Computed values

LiAg2AsO4 [I-4, #82] was studied in r²SCAN, where its quadrupole coupling size (As) equals 1.96 MHz, its highest NQR line (As) equals 0.978 MHz, its field gradient Vzz (O) equals 11.7 ×10²¹ V/m², its field gradient's asymmetry (O) equals 0.08, its quadrupole coupling size (O) equals 7.27 MHz and its highest NQR line (O) equals 2.18 MHz. ZnMnS2 [P3m1, #156] was studied in r²SCAN, where its quadrupole coupling size (Mn) equals 4.17 MHz and its highest NQR line (Mn) equals 1.17 MHz. CrNiAs2 [Pnnm, #58] was studied in r²SCAN, where its quadrupole coupling size (Ni) equals 7.41 MHz, its highest NQR line (Ni) equals 3.78 MHz, its field gradient Vzz (As) equals 16.9 ×10²¹ V/m², its field gradient's asymmetry (As) equals 0.49, its quadrupole coupling size (As) equals 127 MHz and its highest NQR line (As) equals 66.0 MHz. Sr2HoMoO6 [P2_1/c, #14] was studied in r2SCAN+U, where its quadrupole coupling size (Mo) equals 5.24 MHz and its highest NQR line (Mo) equals 1.55 MHz. Ba3MgMo2O9 [C2, #5] was studied in r2SCAN+U, where its quadrupole coupling size (Mo) equals 2.38 MHz and its highest NQR line (Mo) equals 0.704 MHz. KSrBr3 [R-3, #148] was studied in r2SCAN+rVV10, where its quadrupole coupling size (Sr) equals 4.42 MHz, its highest NQR line (Sr) equals 0.737 MHz, its field gradient Vzz (Br) equals -3.81 ×10²¹ V/m², its field gradient's asymmetry (Br) equals 0.44, its quadrupole coupling size (Br) equals 28.4 MHz and its highest NQR line (Br) equals 14.7 MHz. C26H32Cl2MnN4O2 [P-1] was studied in r2SCAN+rVV10, where its quadrupole coupling size (O) equals 7.89 MHz, its highest NQR line (O) equals 2.18 MHz, its field gradient Vzz (Cl) equals 3.16 ×10²¹ V/m², its field gradient's asymmetry (Cl) equals 0.89, its quadrupole coupling size (Cl) equals 6.25 MHz and its highest NQR line (Cl) equals 3.51 MHz. Sr2CuAl7 [P-4m2, #115] was studied in r²SCAN, where its quadrupole coupling size (Cu) equals 10.2 MHz and its highest NQR line (Cu) equals 5.10 MHz. Within r²SCAN, HfZrAs2 [P63mc] is found to have a quadrupole coupling size (Zr) of 13.5 MHz and a highest NQR line (Zr) of 4.05 MHz. Within r²SCAN, CuZnGaF6 [P-31c, #163] is found to have a quadrupole coupling size (Zn) of 6.85 MHz, a highest NQR line (Zn) of 2.05 MHz, a field gradient Vzz (Ga) of 1.62 ×10²¹ V/m², a field gradient's asymmetry (Ga) of 0.00, a quadrupole coupling size (Ga) of 6.70 MHz and a highest NQR line (Ga) of 3.35 MHz. Na3InV2O8 [C2/m, #12] was studied in r²SCAN, where its quadrupole coupling size (V) equals 1.32 MHz and its highest NQR line (V) equals 0.282 MHz. Cs3BaSr2Cl9 [P-3m1, #164] was studied in r2SCAN+rVV10, where its quadrupole coupling size (Sr) equals 4.29 MHz and its highest NQR line (Sr) equals 0.714 MHz. Within r²SCAN, ScMgCu2Ga2 [P-3m1, #164] is found to have a quadrupole coupling size (Mg) of 4.59 MHz, a highest NQR line (Mg) of 1.38 MHz, a field gradient Vzz (Cu) of 4.89 ×10²¹ V/m², a field gradient's asymmetry (Cu) of 0.00, a quadrupole coupling size (Cu) of 26.0 MHz and a highest NQR line (Cu) of 13.0 MHz. Within r²SCAN, BaAuAl [P2_13, #198] is found to have a quadrupole coupling size (Al) of 12.4 MHz and a highest NQR line (Al) of 3.73 MHz. AlRuF6 [R-3, #148] was studied in r²SCAN, where its quadrupole coupling size (Ru) equals 226 MHz, its highest NQR line (Ru) equals 67.7 MHz, its field gradient Vzz (F) equals 14.4 ×10²¹ V/m² and its field gradient's asymmetry (F) equals 0.15. Within r²SCAN, Ba2Au6ZnGa [R-3m, #166] is found to have a quadrupole coupling size (Zn) of 18.1 MHz, a highest NQR line (Zn) of 5.44 MHz, a field gradient Vzz (Ga) of 5.84 ×10²¹ V/m², a field gradient's asymmetry (Ga) of 0.00, a quadrupole coupling size (Ga) of 24.1 MHz and a highest NQR line (Ga) of 12.1 MHz. Ag6ZnSb [P4/mmm, #123] was studied in r²SCAN, where its quadrupole coupling size (Sb) equals 118 MHz and its highest NQR line (Sb) equals 35.3 MHz. Within r2SCAN+rVV10, Ca4Bi2O [I4/mmm] is found to have a quadrupole coupling size (O) of 1.83 MHz and a highest NQR line (O) of 0.549 MHz. Hf2GaAl [P2_1/m, #11] was studied in r²SCAN, where its quadrupole coupling size (Al) equals 6.52 MHz and its highest NQR line (Al) equals 1.89 MHz. Mn4AlGeC2 [P-6m2, #187] was studied in r²SCAN, where its quadrupole coupling size (Ge) equals 72.8 MHz, its highest NQR line (Ge) equals 12.1 MHz, its field gradient Vzz (C) equals 0.45 ×10²¹ V/m² and its field gradient's asymmetry (C) equals 0.00. Within r²SCAN, CaLaPd8B2 [P6/mmm] is found to have a quadrupole coupling size (La) of 58.2 MHz, a highest NQR line (La) of 12.5 MHz, a field gradient Vzz (B) of -0.64 ×10²¹ V/m², a field gradient's asymmetry (B) of 0.00, a quadrupole coupling size (B) of 0.627 MHz and a highest NQR line (B) of 0.314 MHz. K4ThMo4O16 [I4_1/a, #88] was studied in r²SCAN, where its quadrupole coupling size (Th) equals 1988 MHz, its highest NQR line (Th) equals 596 MHz, its field gradient Vzz (Mo) equals -4.41 ×10²¹ V/m², its field gradient's asymmetry (Mo) equals 0.89, its quadrupole coupling size (Mo) equals 2.35 MHz and its highest NQR line (Mo) equals 0.633 MHz. Ba3B2N4 [Immm] was studied in r²SCAN, where its quadrupole coupling size (N) equals 1.01 MHz and its highest NQR line (N) equals 0.773 MHz. Within r²SCAN, NbMoGaC [P-3m1] is found to have a quadrupole coupling size (Mo) of 0.183 MHz, a highest NQR line (Mo) of 0.055 MHz, a field gradient Vzz (Ga) of -12.7 ×10²¹ V/m², a field gradient's asymmetry (Ga) of 0.00, a quadrupole coupling size (Ga) of 52.7 MHz and a highest NQR line (Ga) of 26.4 MHz. SrGeMoO5 [C2/c, #15] was studied in r2SCAN+U, where its quadrupole coupling size (Ge) equals 9.37 MHz, its highest NQR line (Ge) equals 1.56 MHz, its field gradient Vzz (Mo) equals 12.5 ×10²¹ V/m², its field gradient's asymmetry (Mo) equals 0.75, its quadrupole coupling size (Mo) equals 6.65 MHz and its highest NQR line (Mo) equals 1.83 MHz. VNiRhZn [P4mm, #99] was studied in r²SCAN, where its quadrupole coupling size (Ni) equals 5.01 MHz, its highest NQR line (Ni) equals 2.50 MHz, its field gradient Vzz (Rh) equals -1.93 ×10²¹ V/m², its field gradient's asymmetry (Rh) equals 0.00, its field gradient Vzz (Zn) equals -1.89 ×10²¹ V/m² and its field gradient's asymmetry (Zn) equals 0.00. Rb2SrI3Br [Immm, #71] was studied in r2SCAN+rVV10, where its quadrupole coupling size (Sr) equals 15.7 MHz, its highest NQR line (Sr) equals 2.49 MHz, its field gradient Vzz (Br) equals -4.06 ×10²¹ V/m², its field gradient's asymmetry (Br) equals 0.36, its quadrupole coupling size (Br) equals 30.3 MHz and its highest NQR line (Br) equals 15.5 MHz. Within r²SCAN, Ba2Pd4InSb3 [P-4m2, #115] is found to have a quadrupole coupling size (In) of 81.5 MHz and a highest NQR line (In) of 13.6 MHz. ZnGa8Al2 [C2/m, #12] was studied in r²SCAN, where its quadrupole coupling size (Al) equals 1.68 MHz and its highest NQR line (Al) equals 0.471 MHz. Within r2SCAN+U, Sr5BiNi2O10 [I4/mmm, #139] is found to have a quadrupole coupling size (Ni) of 11.5 MHz and a highest NQR line (Ni) of 5.74 MHz. Within r²SCAN, Y2NiSb [Amm2, #38] is found to have a quadrupole coupling size (Sb) of 83.9 MHz and a highest NQR line (Sb) of 24.8 MHz. NaMoF6 [C2/m, #12] was studied in r2SCAN+U, where its quadrupole coupling size (Mo) equals 9.22 MHz and its highest NQR line (Mo) equals 2.76 MHz.